compound	symmetry	system	method	remark	result
the reaction Ti(CH3)Cl3* → TiCl3* + CH3* on Al-terminated γ-TiAl(110) precovered with 17.5 Al per nm²	-	1.37 nm² cell	r2SCAN+rVV10//rev-vdW-DF2	the same calculation in rev-vdW-DF2 missed its lab check on clean surfaces' barriers; the path may rise further; only an estimate, as no saddle converged; the slab's lower magnetic state isn't used	Ea from the adsorbed reactant 0.06 eV; transition-state energy referenced to the vapor-phase reactant -0.34 eV
m-hafnium oxide	-	pair made of Ca replacing Hf and a vacant O site (Ca_Hf–Va_O), on the O site with 3 Hf neighbours at a mean 2.08 Å, net spin 1 μB at charge -1 and 0 μB at charge -2, in a metastable form at charge -2	DD-r2SCAN	the host also self-traps holes; such values missed their lab check	vertical PL energy, valence band hole captured by the defect at q = -2 4.53 eV; E_abs for hole photoemission to the valence band from q = -1 (vertical) 6.39 eV
reaction CoCp(CO)2* → CoCp(CO)* + CO* on Co/Si-terminated CoSi(100) precovered with 14.1 Si per nm²	-	1.56 nm² cell	optB88-vdW//rev-vdW-DF2	the same calculation in rev-vdW-DF2 missed its lab check on clean surfaces' barriers; the surface itself rearranges; only an estimate, as no saddle converged	Ea from the adsorbed reactant 0.09 eV; transition-state energy referenced to the vapor-phase reactant -1.32 eV; change in transition-state energy from the clean surface, with both energies relative to the gas 0.60 eV
HZO	Pc, monoclinic	Y replacing Zr (Y_Zr), polar orthorhombic phase, Hf and Zr in alternate (001) planes, charge 0, spin 1/2, about C1 symmetry, nucleus: Y with 7 O at 2.15 to 2.38 Å, part of the defect, 2.38 Å from the atom with the most spin	r2SCAN on HSE06 geometries	a lower, rearranged state exists; the isotropic part lacks core polarization	isotropic HFCC of ⁸⁹Y 1.11 MHz; ⁸⁹Y dipolar hyperfine coupling constant T (A∥ = A_iso + 2T) -0.55 MHz
4H-SiC(000-1) with one H on each top C atom, after adsorbing 3.1 HF per nm²	-	0.98 nm² cell	r2SCAN+rVV10	a rebuilt layer, which a real surface needn't reach; on the hexagonally stacked one of this polytype's two terraces	mean Bader charge before the modification, lifted surface Si bonded to 3 F of the added atoms 2.91 e; ⟨q_Bader⟩ after modification, lifted surface Si bonded to 3 added F 3.26 e; initial mean length of the Si–C back bonds that survive modification, for surface Si that ends up lifted and bonded to 3 added F 1.873 Å; ⟨d(Si–C)⟩ after modification (unbroken back bonds, lifted surface Si bound to 3 added F) 1.810 Å
indium zinc oxide (amorphous, 2 In per 1 Zn)	-	O atom (bonded to 2 In and 2 Zn; 3.35 Å from the defect) at interstitial H (charge -1; as H on metal; nearest metals In at 1.8 Å, In at 2.0 Å, Zn at 2.9 Å, Zn at 3.1 Å and In at 3.4 Å)	HSE06 on r2SCAN geometries	such values missed their lab check; a learned potential made the glass; usually not the lowest form at this charge	¹⁷O C_Q 2.02 MHz
ZnTe	F-43m	F migration by the interstitial mechanism, path: the lowest for long-range travel, charge -1	r2SCAN meta-GGA	not checked against measurements	energy barrier to migration with the cell volume changed hydrostatically by -1.5% 0.924 eV; energy barrier to migration with the cell volume changed hydrostatically by +1.5% 0.937 eV; migration energy at -2% biaxial strain in the (001) plane for the most favorable orientation 0.847 eV; migration energy at +2% biaxial strain in the (001) plane for the most favorable orientation 0.811 eV; activation energy for migration in the most favorable orientation, uniaxially stressed along [110] to -1% strain 0.915 eV; activation energy for migration in the most favorable orientation, uniaxially stressed along [110] to +1% strain 0.860 eV
α-cristobalite SiO2(101) with 4.9 single silanols per nm²	-	band of the antisymmetric N-C stretch of CH3 bonded to N (mixed with the rock of CH3 bonded to N; the lower in wavenumber of 2 such; one mode per cell) at the reacting site after the step O-Mo(NMe2)3* → O-MoH(NMe2)2* + MeN=CH2 (earlier: Mo(NMe2)4 binds at O-H and loses NMe2 as HNMe2), 1.6 nm² cell	rev-vdW-DF2	such values missed their lab check in r2SCAN+rVV10; the product may have lower forms	harmonic wavenumber 987 cm⁻¹
ScF3(100) at its fivefold site	-	reaction Sc(OH)2* + F* + H2O(g) → Sc(OH)3* + HF(g) at a top Sc atom (originally bonded to 5 F), 1.62 nm² cell	ωB97M-V//r2SCAN+rVV10	not checked against measurements; includes a rearrangement of the surface	energy of reaction for ligand uptake 0.60 eV
wurtzite GaN	P63mc	As on N's site next to Sc on Ga's site, charge +2, spin 1, about Cs symmetry, nucleus: As with 3 Ga at 2.39 to 2.41 Å and 1 Sc at 2.52 Å, part of the defect and with the most spin	r2SCAN on HSE06 geometries	-	eQV_zz/h at the ⁷⁵As nucleus -234 MHz; integrated spin magnetization in the atom's Voronoi volume 0.694 electrons
hydroxylated α-Al2O3(0001), with 15.3 bridging OH per nm²	-	reaction W(CO)6 → W(CO)5* + CO (neutral ligand's displacement), 1.37 nm² cell	transition-state theory on ωB97M-V//r2SCAN+rVV10	not checked against measurements; a lower path may exist	log10 of the rate constant in s⁻¹ from the adsorbed state at 300 °C -0.4; log10 of the rate constant in s⁻¹ from the adsorbed state at 400 °C 1.6
reaction SiH4* → SiH3* + H* on Si-terminated MnP-type RhSi(011) (axes b < a < c) precovered with 4.4 CH2CHCH2 per nm²	-	1.58 nm² cell	harmonic transition-state theory on optB88-vdW//rev-vdW-DF2	the same calculation in rev-vdW-DF2 missed its lab check on clean surfaces' barriers; the saddle has no imaginary mode on a rigid slab; the saddle is mainly another motion than the bond's breaking	log10 of the forward rate coefficient in s⁻¹ at 200 °C 1.0; log10 of the forward rate coefficient in s⁻¹ at 300 °C 2.6; log10 of the forward rate coefficient in s⁻¹ at 400 °C 3.8; base-10 logarithm of the per-site reverse rate constant in s⁻¹ at 300 °C and unit coverages -0.4; common logarithm of the reaction probability per surface collision from the gas phase at 300 °C, layer blocking not included -8.8
indium gallium oxide (amorphous, 3 In per 1 Ga)	-	In atom (bonded to 6 O; to 5 O without the defect; 3.78 Å from the defect) at an O vacancy holding two H (charge +2; as one H on metal and a hydroxyl; the missing O was bonded to 3 In and 1 Ga; nearest metals Ga at 2.0 Å, In at 2.1 Å, In at 2.2 Å, In at 2.4 Å and In at 3.6 Å)	r2SCAN meta-GGA	not checked against measurements; a learned potential made the glass; without the cell's charged background, about 0.2 eV higher per unit of positive charge; with the core hole its sign may differ	initial-state In 1s core-level binding energy shift relative to the In average in the defect-free film -0.20 eV; initial-state In 1s core-level binding energy shift relative to the same atom in the defect-free structure 0.17 eV
fifth transition state in the aqueous cleavage of the Ge-O bond of Ge(OH)F2-OSiH3 (a cluster model of SiGe's oxide) by H3PO4	-	3 further explicit waters, etchant at 1 mol/L, associative path; at this point: Ge-O breaks	B3LYP-D4/C-PCM	-	Ge(central)–O(leaving) bond length 2.809 Å; abs(ν_imag) 88 cm⁻¹
wurtzite AlN	P63mc	Ca on Al's site next to Hf on Al's site, charge -1, spin 1/2, about C1 symmetry, nucleus: Hf with 5 N at 2.01 to 2.89 Å, part of the defect and with the most spin	r2SCAN on HSE06 geometries	-	integrated spin magnetization in the atom's Voronoi volume 0.300 electrons
NH2/H-terminated Si(100)-(2×1) (one of each per dimer, all NH2 on the same side of the dimer row)	-	C atom (bonded to 3 H and Al; one of 3 alike) of intact adsorbed AlMe3, coverage 0.85 per nm²	HSE06 ΔSCF on r2SCAN+rVV10 geometries	not checked against measurements	C 1s CLS (reference: C bonded to 3 H and Al in TMAl gas) -2.38 eV
near-interface V_O at the 4H-SiC(1-100)/SiO2 interface	-	5.5 Å into the amorphous SiO2 from interface 1, at a site bonded to 2 Si	TASK	one site in one model; a metastable level in HSE06; the same calculation in HSE06 missed its lab check	+2/+1 trap level above the valence band edge of 4H-SiC 0.44 eV; +1/0 trap level above the valence band edge of 4H-SiC 0.22 eV
aluminum	Fm-3m, cubic	silver as a solute on the (111) face, unreconstructed, with the B step (close-packed, with a triangular microfacet), on the vicinal (332) surface with terraces 13.1 Å wide, one Ag per 8.5 Å of step, with Ag in place of a step-edge Al atom	DFT (PBEsol)	-	height h above the ideal (unrelaxed) step edge -0.18 Å; lateral offset from the unrelaxed step edge toward the lower terrace -0.32 Å; d_min(Ag-Al) 2.65 Å
clean MgO(100) surface	-	ordered monolayer of the amine C8H19N (R-NH2 → RNH2*, R = octyl), 3.25 molecules per nm², 2 per cell	BEEF-vdW on rev-vdW-DF2 geometries	not checked against measurements	SAM formation energy per molecule vs the unfunctionalized surface and gas-phase precursor (negative if exothermic) -0.96 eV
C2H5 on the Al-terminated (110) surface of Al3Ti precovered with 10.7 C/nm²	-	1.4 nm² cell	rev-vdW-DF2	the surface itself rearranges; the layer rearranges into a lower form than its reference; the layer has a lower arrangement that the search missed; may include a further rebuilding of the surface	shortest interfacial C–Al bond, adsorbate C to surface Al 1.98 Å; maximum C–H bond distance in the adsorbate 1.11 Å; d(C–C) in the adsorbate 1.54 Å
cadmium telluride	-	pair made of a vacant Cd site and the H interstitial (Va_Cd–H_i), charge -1, C3v symmetry	PBEsol at r2SCAN's lattice	-	H-Te bond distance at the defect in the 64-site cell with one k-point 1.688 Å
pre-reactive complex of the abstraction GaF3 + SiCl3 → GaF2 + SiCl3F in the gas phase	-	doublet	r2SCAN-D4//ωB97X-D3(BJ)	not checked against measurements	H − H(separated reactants) at 298 K -55.8 kJ mol⁻¹
amorphous In-Ga-Zn oxide (In:Ga:Zn = 3:2:1)	-	O atom (bonded to 1 In, 1 Ga and 1 Zn; to 1 In, 1 Ga and 2 Zn without the defect; 2.77 Å from the defect) at an O vacancy holding one H (charge +1; as H on metal; the missing O was bonded to 1 In, 2 Ga and 1 Zn; nearest metals Ga at 1.8 Å, In at 2.0 Å, Ga at 2.6 Å, Zn at 3.1 Å and Ga at 3.2 Å)	LAK on r2SCAN geometries	such values missed their lab check; a learned potential made the glass	¹⁷O C_Q 4.66 MHz
CH4 adsorbed on bare monoclinic ZrO2(001)	-	coverage 0.93 per nm², intact	RPBE-D3//r2SCAN+rVV10	the surface is metastable, as it has a lower form	E_slab+ads − E_slab − E_ads,free -0.17 eV
Hf0.5Zr0.5O2/SiO2 on Si(001)	-	Hf atom (bonded to 5 O at 1.98 to 2.48 Å; 1.9 Å from the defect's centre; 0.8 Å into the amorphous SiO2 from the SiO2/Hf0.5Zr0.5O2 interface nearest the channel's lower face) at an O vacancy (charge 0; 0.1 Å into the amorphous SiO2 from the SiO2/Hf0.5Zr0.5O2 interface nearest the channel's lower face) in a stack	HSE06 ΔSCF	atoms' shifts narrowly missed their lab check; one small model of the interface; without the defect, a final state kept from drawing electrons into an empty level; a final state kept from drawing electrons into an empty level; the frozen core made Hf's shifts 21% too large in test molecules	Hf 4f BE shift vs. the same atom without the defect -1.25 eV
hydroxylated anatase TiO2(001), with 4.7 terminal OH per nm²	-	Cl atom (bonded to Si, and to Ti of the surface; one of 2 alike) of intact adsorbed SiCl4, coverage 0.78 per nm²	r2SCAN ΔSCF on r2SCAN+rVV10 geometries	its lab check passed, but had no case like this; the real surface's full reconstruction is left out	BE(Cl 2p3/2) relative to E_vac of the surface prior to adsorption (single-line experimental calibration) 204.70 eV
amorphous indium gallium zinc oxide with an atomic ratio of In:Ga:Zn = 2:3:1	-	Ga atom (bonded to 5 O; 3.55 Å from the defect) at an O vacancy (charge +2; the missing O was bonded to 1 In and 2 Ga; nearest metals Ga at 2.4 Å, In at 2.5 Å, Ga at 3.4 Å, In at 3.4 Å and Ga at 3.4 Å)	r2SCAN meta-GGA	such values missed their lab check; a learned potential made the glass; includes a lasting rearrangement of the glass; the sign means little, as η is near 1	gallium-71 quadrupolar coupling C_Q 12.7 MHz; EFG asymmetry parameter η 0.97
zinc-blende GaAs	F-43m	Te on As's site next to interstitial H, charge 0, atom: Te with 4 Ga at 2.64 to 3.20 Å, part of the defect	r2SCAN meta-GGA	-	ground-state Bader charge of Te -0.47 e
amorphous In-Zn oxide (In:Zn = 1:2)	-	Zn atom (bonded to 4 O at 1.89 to 2.03 Å) (the lower in coupling of 2 such), defect-free, quenched sample 7	LAK on r2SCAN geometries	such values missed their lab check; a learned potential made the glass	⁶⁷Zn quadrupole coupling constant (C_Q) -17.7 MHz
Ti replacing Co at the coincident-site interface formed by Si-terminated CoSi2(111) and β-Si3N4(0001)	-	one solute atom per 0.49 nm², matched at 4:1 surface cells, rotated by 0°, Si3N4 strained by -1.2% and -1.2%	r2SCAN meta-GGA	not checked against measurements; an idealized interface, with no sites tried inside the Si3N4; depends on the coverage, as the cell is narrow; the fracture surfaces are metastable	free-surface segregation energy from its most stable form, off the lattice sites beside an empty Co site, in bulk CoSi2 (negative if bound) (solute on the CoSi2 fracture surface) -0.44 eV
rutile-structured SnO2(110) after surface fluorination to 9.3 F/nm²	-	reaction Sn* + 4 F* + HI(g) → Sn vacancy + SnF3I(g) + HF(g) at a top Sn atom (originally bonded to 5 O and 1 F), 1.29 nm² cell	rev-vdW-DF2//r2SCAN+rVV10	r2SCAN+rVV10 missed its lab check on which materials etch; sensitive to the slab's thickness	overall reaction energy, normalized per atom removed 3.93 eV
orthorhombic Sb2Se3	Pnma	S on Se's site, on the 4c site with 3 Sb neighbours at a mean 2.76 Å, with the pure elements as reservoirs	r2SCAN+rVV10 with HSE06 band edges	not checked against measurements	midgap formation energy -0.01 eV; thermodynamically stable charge state at EF = E_VBM + Eg/2 0.00 e